First-principles data

As2O3Te2Cl8 in P-43m | r2SCAN+rVV10 | field gradient Vzz at As -29.23 10²¹ V/m² | asymmetry η of the gradient at As 0.00 | quadrupole resonance frequency of ⁷⁵As 109.9 MHz | quadrupole coupling of ⁷⁵As 219.8 MHz